First-principles data

GGA-PBEsol gives tetragonal CaLiAgS2 in I-4m2, #119 an enthalpy of formation of -0.68 eV atom⁻¹.
GGA-PBEsol predicts that MgCdZn2S4 in P3m1 (P3m1 order with 30% unlike pairs) has an enthalpy of formation of -0.89 eV atom⁻¹.
MACE-MPA-0+D3(BJ) (machine-learned potential) predicts that cubic TiMg4SiO8 in F-43m, #216 has an enthalpy of formation of -3.04 eV atom⁻¹.
GGA-PBEsol predicts that cubic VKTl2F6 in Fm-3m, #225 has an enthalpy of formation of -2.37 eV atom⁻¹.
TPSS gives Co2NiIn3 in P-3m1 (remark: doubtful: it includes the strain energy of another functional's geometry) an enthalpy of formation of 0.03 eV atom⁻¹.
DFT-LDA gives orthorhombic GePN3 in Amm2, #38 an enthalpy of formation of -0.53 eV atom⁻¹.
SevenNet-0 (machine-learned potential) predicts that hexagonal nickel monoselenide in P63/mmc, #194 (remark: doubtful: it includes the strain energy of another functional's geometry) has an enthalpy of formation of -0.24 eV atom⁻¹. Experiment gives NiSe (phase not stated) a formation enthalpy of -14.1 kcal/mol, or -0.306 eV/atom (298 K).
MACE-MPA-0 (machine-learned potential) gives triclinic Si3CO8 in P1, #1 an enthalpy of formation of -2.42 eV atom⁻¹.
rev-vdW-DF2 predicts that trigonal W2S3Se in P3m1, #156 has an enthalpy of formation of -0.59 eV atom⁻¹.
SCAN predicts that tetragonal AlInO3 in I4/mcm, #140 (remark: doubtful: it includes the strain energy of another functional's geometry) has an enthalpy of formation of -2.44 eV atom⁻¹.
GGA-PBE gives hexagonal Sn2Fe3Mn3 in P-6m2, #187 (remark: doubtful: it includes the strain energy of another functional's geometry) an enthalpy of formation of 0.10 eV atom⁻¹.
r²SCAN gives Al3SbAs2 in P3m1 (remark: doubtful: it includes the strain energy of another functional's geometry) an enthalpy of formation of -0.48 eV atom⁻¹.